Calculated properties

Within CAM-B3LYP, the point defect V_Ga^× (site 5 of 8) in Ga8S2Se3Te3 (Cm, no. 8) (32 atoms per supercell) is found to have a calculated largest energy gap near the Fermi level of 1.332 eV and a calculated gap between the highest occupied and lowest unoccupied levels of 0.000 eV.
The point defect Y_Sc in Cl6K3Sc (R-3, no. 148) (substituted fraction x = 1/4) was studied in HSE06, where its calculated largest energy gap near the Fermi level equals 5.815 eV and its calculated gap between the highest occupied and lowest unoccupied levels equals 5.815 eV.
The point defect V_Zn^× (site 2 of 3) in CdO6Zn5 (C222, no. 21) (24 atoms per supercell) was studied in MS-B86bl, where its calculated largest energy gap near the Fermi level equals 0.498 eV and its calculated gap between the highest occupied and lowest unoccupied levels equals 0.000 eV.
The point defect Lu_Ca in CaO2Zn (Pnma, no. 62) (substituted fraction x = 1/8) was studied in r²SCAN+rVV10, where its calculated largest energy gap near the Fermi level equals 2.415 eV and its calculated gap between the highest occupied and lowest unoccupied levels equals 0.000 eV.